Relaxed structures from a DFT study of CH3CH2O adsorbed on Rh(111) precovered with 1.9 (MeCp) per nm²

They can include metastable forms and reference structures, such as a clean host or a free molecule. Learned potentials proposed many of the starting structures, and made any amorphous part.

A slab (C20H26ORh100), relaxed in rev-vdW-DF2 with the first 50 atoms held:
147
Lattice="13.4753 0 0 -6.7377 11.67 0 0 0 25" pbc="T T F"
Rh 0 1.556 6
Rh 2.695 1.556 6
Rh 5.39 1.556 6
Rh 8.085 1.556 6
Rh 10.78 1.556 6
Rh -1.347 3.89 6
Rh 1.348 3.89 6
Rh 4.043 3.89 6
Rh 6.738 3.89 6
Rh 9.433 3.89 6
Rh -2.695 6.224 6
Rh 0 6.224 6
Rh 2.695 6.224 6
Rh 5.39 6.224 6
Rh 8.085 6.224 6
Rh -4.043 8.558 6
Rh -1.347 8.558 6
Rh 1.348 8.558 6
Rh 4.043 8.558 6
Rh 6.738 8.558 6
Rh -5.39 10.892 6
Rh -2.695 10.892 6
Rh 0 10.892 6
Rh 2.695 10.892 6
Rh 5.39 10.892 6
Rh 1.348 0.778 8.2
Rh 4.043 0.778 8.2
Rh 6.738 0.778 8.2
Rh 9.433 0.778 8.2
Rh 12.128 0.778 8.2
Rh 0 3.112 8.2
Rh 2.695 3.112 8.2
Rh 5.39 3.112 8.2
Rh 8.085 3.112 8.2
Rh 10.78 3.112 8.2
Rh -1.347 5.446 8.2
Rh 1.348 5.446 8.2
Rh 4.043 5.446 8.2
Rh 6.738 5.446 8.2
Rh 9.433 5.446 8.2
Rh -2.695 7.78 8.2
Rh 0 7.78 8.2
Rh 2.695 7.78 8.2
Rh 5.39 7.78 8.2
Rh 8.085 7.78 8.2
Rh -4.043 10.114 8.2
Rh -1.347 10.114 8.2
Rh 1.348 10.114 8.2
Rh 4.043 10.114 8.2
Rh 6.738 10.114 8.2
Rh 0.01 0.006 10.349
Rh 5.393 9.335 10.344
Rh 8.076 0.005 10.379
Rh 10.777 0.013 10.358
Rh 4.045 2.345 10.375
Rh 6.749 2.317 10.37
Rh 9.429 2.335 10.371
Rh 12.12 2.339 10.359
Rh 1.349 2.354 10.379
Rh 0.004 4.657 10.379
Rh 2.697 4.663 10.37
Rh 5.387 4.656 10.379
Rh 8.104 4.655 10.376
Rh 10.77 4.673 10.383
Rh -4.04 7.007 10.359
Rh -1.34 7.009 10.383
Rh 1.352 6.995 10.358
Rh 4.036 6.995 10.364
Rh 6.737 6.993 10.353
Rh -2.696 9.332 10.372
Rh -0.01 9.324 10.383
Rh 2.716 9.328 10.392
Rh 8.072 9.319 10.404
Rh -4.027 11.667 10.376
Rh -1.36 11.661 10.372
Rh 2.694 1.539 12.506
Rh -0.009 1.556 12.513
Rh 5.388 1.55 12.513
Rh -1.334 3.898 12.513
Rh 6.726 3.885 12.501
Rh -2.698 6.211 12.515
Rh -0.011 6.236 12.512
Rh 5.419 6.192 12.485
Rh 8.092 6.226 12.51
Rh 1.364 8.553 12.516
Rh -5.416 10.919 12.507
Rh 0.008 10.903 12.508
Rh 2.686 10.87 12.508
Rh 5.398 10.939 12.498
Rh 10.785 1.548 12.589
Rh 2.695 6.234 12.575
Rh -4.07 8.552 12.583
Rh 4.054 8.589 12.586
Rh 6.714 8.564 12.59
Rh 8.078 1.549 12.719
Rh 1.332 3.887 12.735
Rh 4.048 3.88 12.713
Rh 9.438 3.909 12.734
Rh -1.34 8.546 12.728
Rh -2.697 10.9 12.715
O 5.384 8.347 14.235
C 10.327 1.782 14.632
C 2.732 5.742 14.621
C -3.652 8.839 14.628
C 8.946 1.25 14.702
C 10.194 3.25 14.707
C 3.398 3.468 14.748
C 3.886 4.82 14.69
C 1.53 4.891 14.705
C -2.318 8.214 14.701
C -3.417 10.299 14.696
C -2.001 10.54 14.747
C 8.024 2.353 14.75
C 1.912 3.504 14.793
C 8.803 3.618 14.791
C -1.299 9.23 14.788
H 5.533 10.339 14.852
H 8.73 0.25 15.085
H 11.001 3.889 15.073
H 4.861 5.141 15.061
H 0.572 5.269 15.072
H 2.767 6.705 15.141
H -2.172 7.194 15.065
H -4.173 10.99 15.072
H 11.136 1.276 15.172
H 1.352 1.448 15.201
H 7.017 2.295 15.169
H 3.955 2.629 15.174
H 7.313 5.151 15.172
H -4.501 8.394 15.16
H 0.757 9.772 15.201
H -1.543 11.439 15.17
C 5.407 9.315 15.283
H 0.047 2.63 15.445
H 8.992 5.671 15.435
H 0.394 8.046 15.427
H 3.263 9.441 15.447
C 8.299 4.823 15.539
C -0.011 9.062 15.548
C 1.129 2.468 15.554
H 6.298 9.111 15.908
C 4.13 9.249 16.101
H 1.383 2.523 16.63
H 8.203 4.583 16.615
H 4.012 8.256 16.562
H -0.183 9.242 16.626
H 4.148 10.004 16.902

A slab (C20H26ORh100), relaxed in rev-vdW-DF2 with the first 50 atoms held:
147
Lattice="13.4753 0 0 -6.7377 11.67 0 0 0 25" pbc="T T F"
Rh 0 1.556 6
Rh 2.695 1.556 6
Rh 5.39 1.556 6
Rh 8.085 1.556 6
Rh 10.78 1.556 6
Rh -1.347 3.89 6
Rh 1.348 3.89 6
Rh 4.043 3.89 6
Rh 6.738 3.89 6
Rh 9.433 3.89 6
Rh -2.695 6.224 6
Rh 0 6.224 6
Rh 2.695 6.224 6
Rh 5.39 6.224 6
Rh 8.085 6.224 6
Rh -4.043 8.558 6
Rh -1.347 8.558 6
Rh 1.348 8.558 6
Rh 4.043 8.558 6
Rh 6.738 8.558 6
Rh -5.39 10.892 6
Rh -2.695 10.892 6
Rh 0 10.892 6
Rh 2.695 10.892 6
Rh 5.39 10.892 6
Rh 1.348 0.778 8.2
Rh 4.043 0.778 8.2
Rh 6.738 0.778 8.2
Rh 9.433 0.778 8.2
Rh 12.128 0.778 8.2
Rh 0 3.112 8.2
Rh 2.695 3.112 8.2
Rh 5.39 3.112 8.2
Rh 8.085 3.112 8.2
Rh 10.78 3.112 8.2
Rh -1.347 5.446 8.2
Rh 1.348 5.446 8.2
Rh 4.043 5.446 8.2
Rh 6.738 5.446 8.2
Rh 9.433 5.446 8.2
Rh -2.695 7.78 8.2
Rh 0 7.78 8.2
Rh 2.695 7.78 8.2
Rh 5.39 7.78 8.2
Rh 8.085 7.78 8.2
Rh -4.043 10.114 8.2
Rh -1.347 10.114 8.2
Rh 1.348 10.114 8.2
Rh 4.043 10.114 8.2
Rh 6.738 10.114 8.2
Rh 2.692 4.66 10.342
Rh 5.399 4.657 10.348
Rh 4.044 7.006 10.34
Rh 5.39 9.342 10.342
Rh 2.696 0.004 10.377
Rh 8.085 0 10.374
Rh 10.769 0.005 10.378
Rh 1.36 2.323 10.367
Rh 4.034 2.343 10.423
Rh 6.742 2.319 10.362
Rh 9.427 2.339 10.386
Rh 12.124 2.336 10.373
Rh -2.696 4.669 10.376
Rh -0.01 4.66 10.364
Rh 8.105 4.655 10.369
Rh -4.032 7.004 10.373
Rh -1.362 7.002 10.379
Rh 1.365 6.996 10.394
Rh 6.728 6.985 10.401
Rh -5.391 9.348 10.378
Rh -2.696 9.347 10.356
Rh -0.004 9.35 10.37
Rh 2.691 9.36 10.371
Rh -6.722 11.665 10.371
Rh -1.347 11.663 10.391
Rh 10.806 1.54 12.499
Rh -0.017 1.573 12.502
Rh 5.392 1.588 12.502
Rh 1.329 3.889 12.509
Rh 6.756 3.879 12.508
Rh 0.022 6.238 12.507
Rh 8.066 6.238 12.51
Rh -4.046 8.549 12.507
Rh 1.342 8.536 12.499
Rh -1.365 8.57 12.513
Rh 4.058 8.58 12.502
Rh 6.722 8.553 12.526
Rh 5.388 10.872 12.509
Rh 8.082 1.558 12.599
Rh -1.326 3.906 12.614
Rh 4.045 3.883 12.554
Rh 2.667 6.247 12.557
Rh 5.419 6.245 12.559
Rh -2.709 10.877 12.594
Rh 2.686 1.568 12.718
Rh 9.437 3.89 12.692
Rh -2.684 6.251 12.735
Rh -5.423 10.875 12.731
Rh -0.008 10.879 12.703
Rh 2.711 10.877 12.73
O 4.032 5.458 14.014
C 8.112 0.998 14.635
C -1.81 4.252 14.646
C -3.192 11.155 14.634
C 6.925 0.123 14.688
C 9.28 0.09 14.714
C 3.341 0.954 14.699
C 1.93 1.227 14.743
C 10.34 3.604 14.684
C 9.317 4.615 14.725
C 9.992 5.927 14.746
C 0.612 10.42 14.734
C -4.544 10.564 14.711
C -2.058 5.716 14.757
C 2.095 10.392 14.78
C -5.536 11.605 14.786
H 10.248 0.406 15.11
H 5.971 0.482 15.07
H 4.098 1.641 15.083
H 10.212 2.588 15.052
H 8.314 4.47 15.129
H -0.062 6.515 15.068
H -4.714 9.551 15.087
H 12.648 0.569 15.19
H 8.103 1.936 15.203
H 1.493 2.14 15.154
H -0.979 3.814 15.215
H 9.509 6.82 15.151
H 2.466 8.301 15.188
H 0.021 9.602 15.153
H -2.379 10.686 15.2
H 3.905 9.34 15.338
C 4.038 5.396 15.443
H -1.383 7.669 15.39
H 6.185 10.486 15.375
H 5.52 3.823 15.518
C -1.087 6.613 15.472
C 2.819 9.294 15.511
C 6.635 11.479 15.526
H 6.183 5.476 15.643
H 3.178 4.773 15.752
H 3.882 6.42 15.825
C 5.349 4.824 15.947
H -1.053 6.338 16.544
H 2.634 9.388 16.599
H -6.669 11.623 16.61
H 5.337 4.747 17.045

A slab (C20H26ORh100), relaxed in rev-vdW-DF2 with the first 50 atoms held:
147
Lattice="13.4753 0 0 -6.7377 11.67 0 0 0 25" pbc="T T F"
Rh 0 1.556 6
Rh 2.695 1.556 6
Rh 5.39 1.556 6
Rh 8.085 1.556 6
Rh 10.78 1.556 6
Rh -1.347 3.89 6
Rh 1.348 3.89 6
Rh 4.043 3.89 6
Rh 6.738 3.89 6
Rh 9.433 3.89 6
Rh -2.695 6.224 6
Rh 0 6.224 6
Rh 2.695 6.224 6
Rh 5.39 6.224 6
Rh 8.085 6.224 6
Rh -4.043 8.558 6
Rh -1.347 8.558 6
Rh 1.348 8.558 6
Rh 4.043 8.558 6
Rh 6.738 8.558 6
Rh -5.39 10.892 6
Rh -2.695 10.892 6
Rh 0 10.892 6
Rh 2.695 10.892 6
Rh 5.39 10.892 6
Rh 1.348 0.778 8.2
Rh 4.043 0.778 8.2
Rh 6.738 0.778 8.2
Rh 9.433 0.778 8.2
Rh 12.128 0.778 8.2
Rh 0 3.112 8.2
Rh 2.695 3.112 8.2
Rh 5.39 3.112 8.2
Rh 8.085 3.112 8.2
Rh 10.78 3.112 8.2
Rh -1.347 5.446 8.2
Rh 1.348 5.446 8.2
Rh 4.043 5.446 8.2
Rh 6.738 5.446 8.2
Rh 9.433 5.446 8.2
Rh -2.695 7.78 8.2
Rh 0 7.78 8.2
Rh 2.695 7.78 8.2
Rh 5.39 7.78 8.2
Rh 8.085 7.78 8.2
Rh -4.043 10.114 8.2
Rh -1.347 10.114 8.2
Rh 1.348 10.114 8.2
Rh 4.043 10.114 8.2
Rh 6.738 10.114 8.2
Rh 0 0.015 10.377
Rh 2.7 0 10.355
Rh 10.773 0.012 10.371
Rh -1.346 2.33 10.371
Rh 1.344 2.324 10.383
Rh 4.055 2.337 10.376
Rh 6.719 2.324 10.383
Rh 9.438 2.316 10.379
Rh -2.688 4.661 10.36
Rh -0.002 4.66 10.358
Rh 2.686 4.675 10.383
Rh 5.385 4.673 10.359
Rh 8.087 4.661 10.357
Rh -4.042 7.008 10.368
Rh -1.341 7.008 10.351
Rh 1.366 6.991 10.376
Rh 4.039 7.004 10.371
Rh 6.729 7.001 10.362
Rh -5.381 9.327 10.374
Rh -2.705 9.337 10.388
Rh 0.005 9.345 10.379
Rh 2.709 9.331 10.374
Rh 5.378 9.34 10.379
Rh -1.346 11.666 10.367
Rh 1.333 11.66 10.375
Rh 2.681 1.566 12.511
Rh 8.099 1.563 12.507
Rh 1.356 3.901 12.514
Rh 4.046 3.876 12.511
Rh 6.74 3.902 12.515
Rh 9.406 3.904 12.505
Rh -2.683 6.222 12.512
Rh -0.007 6.218 12.512
Rh 8.086 6.21 12.524
Rh -1.345 8.522 12.506
Rh 1.33 8.566 12.505
Rh 6.742 8.585 12.501
Rh -5.391 10.903 12.503
Rh 2.69 10.894 12.514
Rh 5.377 10.882 12.503
Rh -1.356 3.91 12.593
Rh 5.402 6.22 12.58
Rh -4.064 8.551 12.636
Rh -2.703 10.892 12.557
Rh 0.014 1.558 12.723
Rh 5.388 1.571 12.731
Rh 10.77 1.555 12.717
Rh 2.682 6.212 12.735
Rh 4.04 8.568 12.715
Rh 0.005 10.889 12.708
C -1.366 3.382 14.633
C 4.978 6.491 14.625
O -4.428 8.625 14.608
C -2.286 11.078 14.614
C 4.584 0.872 14.7
C 11.441 1.106 14.746
C -0.165 2.525 14.703
C 10.954 2.459 14.702
C 3.633 5.886 14.705
H 8.277 6.68 14.68
C 4.765 7.955 14.693
C -0.91 10.545 14.684
C 0.015 11.644 14.75
C -0.549 1.139 14.784
C 5.975 1.242 14.793
C 2.631 6.918 14.794
C 3.352 8.217 14.75
H -2.713 6.526 14.956
H 3.773 1.513 15.059
H 9.981 2.777 15.082
H 0.795 2.898 15.07
H 3.475 4.87 15.075
H 5.535 8.634 15.067
H -0.699 9.538 15.05
H -3.116 10.537 15.085
H 6.774 10.744 15.143
H 10.883 0.265 15.165
H 7.472 2.753 15.211
H -1.394 4.333 15.177
H 5.817 6.035 15.162
H 0.574 7.479 15.195
H 2.911 9.123 15.175
H 1.017 11.582 15.181
C 8.833 7.441 15.317
H 1.325 0.263 15.413
H 5.795 3.293 15.448
H 0.928 5.753 15.435
C 0.243 0.09 15.517
C 1.338 6.768 15.549
C 6.476 2.436 15.559
C -3.357 6.797 15.818
H 8.154 7.666 16.169
H 9.905 5.881 16.392
H -2.796 7.5 16.453
H -0.008 0.115 16.594
H 6.549 2.187 16.635
H 1.51 6.955 16.626

A slab (C20H26ORh100), relaxed in rev-vdW-DF2 with the first 50 atoms held:
147
Lattice="13.4753 0 0 -6.7377 11.67 0 0 0 25" pbc="T T F"
Rh 0 1.556 6
Rh 2.695 1.556 6
Rh 5.39 1.556 6
Rh 8.085 1.556 6
Rh 10.78 1.556 6
Rh -1.347 3.89 6
Rh 1.348 3.89 6
Rh 4.043 3.89 6
Rh 6.738 3.89 6
Rh 9.433 3.89 6
Rh -2.695 6.224 6
Rh 0 6.224 6
Rh 2.695 6.224 6
Rh 5.39 6.224 6
Rh 8.085 6.224 6
Rh -4.043 8.558 6
Rh -1.347 8.558 6
Rh 1.348 8.558 6
Rh 4.043 8.558 6
Rh 6.738 8.558 6
Rh -5.39 10.892 6
Rh -2.695 10.892 6
Rh 0 10.892 6
Rh 2.695 10.892 6
Rh 5.39 10.892 6
Rh 1.348 0.778 8.2
Rh 4.043 0.778 8.2
Rh 6.738 0.778 8.2
Rh 9.433 0.778 8.2
Rh 12.128 0.778 8.2
Rh 0 3.112 8.2
Rh 2.695 3.112 8.2
Rh 5.39 3.112 8.2
Rh 8.085 3.112 8.2
Rh 10.78 3.112 8.2
Rh -1.347 5.446 8.2
Rh 1.348 5.446 8.2
Rh 4.043 5.446 8.2
Rh 6.738 5.446 8.2
Rh 9.433 5.446 8.2
Rh -2.695 7.78 8.2
Rh 0 7.78 8.2
Rh 2.695 7.78 8.2
Rh 5.39 7.78 8.2
Rh 8.085 7.78 8.2
Rh -4.043 10.114 8.2
Rh -1.347 10.114 8.2
Rh 1.348 10.114 8.2
Rh 4.043 10.114 8.2
Rh 6.738 10.114 8.2
Rh 10.785 0.007 10.347
Rh 1.344 6.997 10.342
Rh 4.048 6.991 10.347
Rh 5.401 9.339 10.347
Rh 0.012 0.015 10.384
Rh 8.077 0.002 10.357
Rh -1.33 2.329 10.368
Rh 1.35 2.332 10.375
Rh 4.036 2.331 10.361
Rh 6.73 2.349 10.376
Rh 9.435 2.353 10.371
Rh 0.013 4.656 10.373
Rh 2.684 4.658 10.376
Rh 5.399 4.673 10.421
Rh 8.087 4.664 10.374
Rh 10.776 4.664 10.384
Rh -1.357 7.009 10.376
Rh 6.752 6.994 10.355
Rh 9.429 7.002 10.377
Rh -2.699 9.331 10.374
Rh -0.02 9.325 10.371
Rh 2.716 9.322 10.384
Rh 8.076 9.327 10.405
Rh -4.034 11.666 10.393
Rh -1.366 11.664 10.369
Rh 8.09 1.521 12.504
Rh 10.775 1.533 12.511
Rh 5.379 1.554 12.511
Rh -1.36 3.89 12.5
Rh 4.046 3.896 12.517
Rh -2.664 6.207 12.5
Rh 0.018 6.239 12.509
Rh 2.663 6.23 12.513
Rh 5.361 6.21 12.529
Rh 1.362 8.556 12.509
Rh -5.421 10.884 12.505
Rh 0.025 10.91 12.498
Rh 2.693 10.892 12.52
Rh 5.366 10.921 12.52
Rh 2.701 1.565 12.593
Rh 8.089 6.209 12.586
Rh -4.045 8.552 12.587
Rh 4.012 8.58 12.552
Rh 6.752 8.573 12.558
Rh -0.013 1.559 12.72
Rh 1.348 3.919 12.732
Rh 6.717 3.867 12.741
Rh 9.445 3.873 12.703
Rh -1.322 8.545 12.729
Rh -2.68 10.897 12.706
O 5.359 7.852 14.03
C 2.227 1.829 14.633
C 8.092 5.652 14.625
C -3.574 8.801 14.627
C 0.846 1.287 14.702
C -0.082 2.384 14.746
C 2.081 3.296 14.708
C 8.839 3.399 14.736
C 6.92 4.754 14.717
C 9.278 4.767 14.689
C -2.217 8.22 14.705
C -3.386 10.263 14.685
C -1.981 10.557 14.739
C 7.356 3.384 14.787
C 0.687 3.653 14.788
C -1.236 9.273 14.785
H 0.618 0.291 15.087
H 9.427 2.574 15.145
H 2.883 3.939 15.08
H 5.957 5.092 15.109
H 10.243 5.11 15.066
H -2.034 7.215 15.092
H -4.166 10.919 15.068
H 6.963 1.302 15.221
H 3.035 1.35 15.199
H -1.09 2.315 15.162
H -0.826 5.149 15.179
H 8.089 6.594 15.184
H -4.399 8.35 15.187
H 0.794 9.916 15.203
H -1.559 11.469 15.166
H 5.536 2.368 15.365
H 0.847 5.714 15.412
C 5.258 8.012 15.447
H 0.518 8.168 15.396
C 6.623 2.303 15.533
C 0.174 4.852 15.536
H 3.101 7.977 15.498
C 0.064 9.16 15.535
H 3.861 6.377 15.701
H 5.338 9.092 15.671
H 6.122 7.499 15.908
C 3.948 7.445 15.96
H 6.813 2.405 16.619
H 0.099 4.618 16.615
H -0.118 9.31 16.616
H 3.886 7.552 17.054
